{"compound": "MgBe3Se4", "space_group": "P-43m, No. 215", "system": "(001) in-plane biaxial strain of +3%, no out-of-plane cell relaxation", "method": "rSCAN", "electron band mass [m_e]": 0.43}